Q: What does HSE06 hybrid DFT give for lithium at the zinc position in Al3ZnRu2 (space group No. 123) (site fraction 1/4)?
A: The substitution energy is -0.12 eV.

Q: What does r2SCAN meta-GGA give for copper at the germanium position in Fe13Ge3 (space group No. 221) (site fraction 1/6)?
A: The substitution energy is 0.57 eV.

Task: estimate the DFT (PBEsol) result for Bi substituting for Sb in InGaAsSb (space group P2221) (1 in 8).
Answer: substitution energy 0.41 eV

Q: What does HSE06 hybrid DFT give for silver at the indium position in InAs (site fraction 1/16) (remark: doubtful: it includes the strain energy of another functional's geometry)?
A: The substitution energy is 2.60 eV.

Q: What does optB86b-vdW give for aluminum at the gallium position in Ga2Ti6P (space group No. 189) (site fraction 1/6) (remark: doubtful: it includes the strain energy of another functional's geometry)?
A: The substitution energy is 0.53 eV.

Q: What does DFT (PBEsol) give for tin at the iridium position in A15 IrMo3 (site fraction 1/8)?
A: The substitution energy is 0.58 eV.

Q: What does DFT (PBEsol) give for magnesium at the indium position in Ga2InSb3 (space group No. 5) (site fraction 1/6)?
A: The substitution energy is -0.44 eV.

Task: estimate the rVV10 result for Se substituting for I (site 3 of 3) in W2O3I4 (space group P-1) (1 in 16) (remark: doubtful: the cell isn't fully relaxed).
Answer: substitution energy 2.19 eV

Task: estimate the DFT (PBEsol) result for lead at the copper position (site 2 of 2) in wurtz-kesterite ZnCu2SiS4 (site fraction 1/8).
Answer: substitution energy 2.44 eV

Task: estimate the r²SCAN+D3(BJ) result for Ba substituting for Sr in Sr2ZrTiO6 (space group C2/m) (1 in 6).
Answer: substitution energy 0.18 eV

Task: estimate the r²SCAN+D3(BJ)+SOC result for germanium at the tellurium position in skippenite (Bi2Se2Te) (space group No. 166) (site fraction 1/7) (remark: doubtful: it includes the strain energy of another functional's geometry).
Answer: substitution energy 2.43 eV

Q: What does HSE06 hybrid DFT give for gallium at the boron position in Nb3B2 (space group No. 127) (site fraction 1/12)?
A: The substitution energy is 1.95 eV.